At the PBE level, the (110) surface of FeCo2Zn (space group P4/mmm) (6.1 Å film) shows a mean distance to the nearest neighbour of 2.418 Å, a distance between the film's outermost nuclei of 4.392 Å and a shortest distance between two atoms of 2.383 Å.